First-principles data

When the BaO-terminated BaTiO3(001)–Ni(111) interface is calculated with r2SCAN+rVV10 (remark: the interface didn't stay intact; this method failed a lab check: a work of adhesion's change between two substrates), the interface separation energy is 0.77 J m⁻², the min(W_sep, 2γ_metal) is 0.77 J m⁻² and the contact angle (CA) is 133 deg. We ran r2SCAN with HSE06 band edges on TiCu2Al on BAs(110) (remark: this method failed its lab check) and found that its φBn is 1.45 eV and its φBp is 0.31 eV.